* SnZnTe2 (R-3m), at 2 GPa: PBEsol+D3(BJ) theoretical energy gap 0.00 eV
* MoO3, atomically thin sheet, -0.75% equibiaxial in-plane strain: HSE06 theoretical energy gap 2.74 eV
* SrGa2As2 (P21/c), under biaxial strain of -3% in the (001) plane: PBEsol+D3(BJ) average electron effective mass 0.28 mₑ
* GeC3O8 (C2), +1% uniaxial strain along [100]: HSEsol theoretical energy gap 6.43 eV
* SnSiO4 (F-43m), at 1.5 gigapascals: GW (G₀W₀@LDA) theoretical energy gap 6.30 eV
* MnRhNiPb (F-43m): PBEsol crystallographic density D_x 11.77 g/cm3, mean nearest-neighbour distance 2.688 Å, lattice constant a 6.207 Å, ⟨d_NN⟩ (Pb site, 8-fold coordination) 2.688 Å
* Mg4SnSiO8 (P3m1), +1.5% uniaxial strain along [0001], other dimensions held: PBEsol static dielectric constant ε_0 11.6
* Hg2MgZnS4 (P3m1), P3m1 ordered phase, 30% dissimilar pairs: PBE0@PBE theoretical energy gap 2.08 eV
* YScAl4N6 (Cm): PBE hole effective mass (harmonic mean over directions) 0.483 mₑ
* Hf3SnO8 (Amm2): HSE06 theoretical direct band gap 4.741 eV
* LiSbSe2, atomically thin sheet: PBEsol lowest optical phonon frequency at Γ (imaginary shown as negative) -36.81 1/cm
* ScInN2 (P3m1), under biaxial strain of +1.5% in the (0001) plane: B3LYP theoretical energy gap 2.84 eV